{"formula": "CaMgPBr", "sg": "R-3m", "xc": "r²SCAN+rVV10", "energy of formation [eV per atom]": -1.57}
{"formula": "AgMn2Br6", "sg": "P-31m", "xc": "r²SCAN+U+rVV10", "nearest neighbours (Mn–Br) [Å]": 2.64, "nearest neighbours (Ag–Br) [Å]": 2.78}
{"formula": "FrLiCm2O4", "sg": "Cmcm", "xc": "r²SCAN", "largest spin moment within a sphere [μB]": 6.33, "best other order less best altermagnet [meV per magnetic atom]": -19}
{"formula": "Ir5In3", "sg": "Cmmm", "xc": "r²SCAN", "width of hyperbolic range [eV]": 0.00, "mean interband ε2 from 800 to 2500 nm": 54}
{"formula": "AuScTe2", "sg": "P21/c", "xc": "r²SCAN+rVV10", "mean Bader basin volume (Au) [Å³]": 24.0, "mean Bader basin volume (Sc) [Å³]": 11.5, "mean Bader basin volume (Te) [Å³]": 39.0}
{"formula": "Ba12IrAg6", "sg": "R-3", "xc": "r²SCAN", "states at Fermi level with spin-orbit coupling [per eV per atom]": 0.66}
{"formula": "Ti3PSe3", "sg": "I4132", "xc": "r²SCAN", "electrons per atom (filled shells, Ti 3d)": 2.9, "band centre from the Fermi level (filled shells, Ti 3d) [eV]": -2.89, "electrons per atom (filled shells, P 3p)": 3.9, "band centre from the Fermi level (filled shells, P 3p) [eV]": -4.46, "electrons per atom (filled shells, Se 4p)": 4.6, "band centre from the Fermi level (filled shells, Se 4p) [eV]": -3.59}
{"formula": "Na2Cu(SeO4)2", "sg": "P-1", "xc": "r²SCAN", "effective density of valence states at 300 K [per cm³]": 5.9e+20, "distance to the next valence band of its spin [eV]": 0.68, "distance to the valence top of the other spin [eV]": 0.48}
{"formula": "Ag3PS3", "sg": "C2/c", "xc": "r²SCAN", "mean electron mass [electron masses]": 0.83}
{"formula": "CsNaTcCl6", "sg": "P-31c", "xc": "r²SCAN+rVV10", "electrons per atom (filled shells, Cs 5p)": 6.0, "band centre from the valence band top (filled shells, Cs 5p) [eV]": -6.53, "electrons per atom (filled shells, Tc 4d)": 5.1, "band centre from the valence band top (filled shells, Tc 4d) [eV]": -2.71, "electrons per atom (filled shells, Cl 3p)": 5.5, "band centre from the valence band top (filled shells, Cl 3p) [eV]": -1.88}
{"formula": "PbCuNiF6", "sg": "P-31c", "xc": "r²SCAN+U shifted to the HSE06 gap", "onset of direct absorption at 1 per μm [eV]": 4.03, "computed onset above band gap [eV]": 0.01, "onset of direct absorption at 10 per μm [eV]": 5.73, "direct absorption at 589 nm [per μm]": 0.00, "efficiency of an ideal solar cell 0.5 μm thick by direct absorption [%]": 0.0}
{"formula": "La2IrGa10", "sg": "I4/mmm", "xc": "r²SCAN", "mean Bader basin volume (La) [Å³]": 23.2, "mean Bader basin volume (Ir) [Å³]": 23.0, "mean Bader basin volume (Ga) [Å³]": 18.4}
{"formula": "Cs2GdScS4", "sg": "P-3m1", "xc": "r²SCAN+rVV10", "electron mass (in the ab plane) [m_e]": 0.62, "electron mass (along c) [m_e]": 0.77}
{"formula": "GaCrAsO6", "sg": "P42nm", "xc": "r²SCAN+U shifted to the HSE06 gap", "computed onset above band gap [eV]": 0.04, "onset of direct absorption at 10 per μm [eV]": 2.25, "direct absorption at 589 nm [per μm]": 3.1, "efficiency of an ideal solar cell 0.5 μm thick by direct absorption [%]": 23.3}
{"formula": "Cs3Rb2UO6", "sg": "C2/m", "xc": "r²SCAN", "nearest neighbours (U–O) [Å]": 2.06, "nearest neighbours (Rb–O) [Å]": 2.90, "nearest neighbours (Cs–O) [Å]": 2.92}
{"formula": "Rb3LiU2S6", "sg": "C2/m", "xc": "r²SCAN+rVV10", "net moment [μB per atom]": 0.33}
{"formula": "CsTi2Br7", "sg": "P21/m", "xc": "r²SCAN+U+rVV10", "mean Bader basin volume (Cs) [Å³]": 38.4, "mean Bader basin volume (Ti) [Å³]": 10.4, "mean Bader basin volume (Br) [Å³]": 35.7}
{"formula": "KBaCuBr4", "sg": "P21/m", "xc": "r²SCAN+rVV10", "quadrupole coupling size (Ba) [MHz]": 39.0, "highest NQR line (Ba) [MHz]": 21.8, "field gradient Vzz (Cu) [×10²¹ V/m²]": -0.66, "field gradient's asymmetry (Cu)": 0.58, "quadrupole coupling size (Cu) [MHz]": 3.49, "highest NQR line (Cu) [MHz]": 1.84}
{"formula": "Sr2Pt2In3", "sg": "C2/m", "xc": "r²SCAN", "interband ε2 (0.5 eV)": 41, "interband ε2 (0.75 eV)": 41, "interband ε2 (1 eV)": 33, "interband ε2 (1.25 eV)": 26, "interband ε2 (1.5 eV)": 18, "interband ε2 (2 eV)": 16}
{"formula": "elemental silver", "sg": "R-3m", "xc": "r²SCAN", "reflectance (450 nm) [%]": 91, "reflectance (550 nm) [%]": 93, "reflectance (633 nm) [%]": 94, "reflectance (650 nm) [%]": 94}
{"formula": "Cu4SnP10", "sg": "R3m", "xc": "r²SCAN", "bulk modulus [GPa]": 66}
{"formula": "Ce2Ni2In", "sg": "P4/mbm", "xc": "r²SCAN", "absorption of a small sphere in water (400 to 700 nm) [μm²/μm³]": 13, "absorption of a small sphere in water (700 to 1350 nm) [μm²/μm³]": 4.7}
{"formula": "Sn3TeSe8", "sg": "R-3m", "xc": "r²SCAN+rVV10", "computed band gap with spin-orbit coupling [eV]": 0.00}
{"formula": "La2Cu5Au5", "sg": "Pmmm", "xc": "r²SCAN", "electrons per atom (filled shells, Au 5d)": 9.6, "band centre from the Fermi level (filled shells, Au 5d) [eV]": -5.11}